[r²SCAN ΔSCF] beta-Ga₂O₃ (space group #12), (Be_Ga + Hᵢ) complex, charge 0, on the Ga site with 4 O at 1.84 to 1.87 Å, atom: Be with 4 O at 1.60 to 1.94 Å, part of the defect (remark: such values missed their lab check, which had only other elements): ΔEB(Be 1s) relative to Be_Ga (q = -1) = 0.62 eV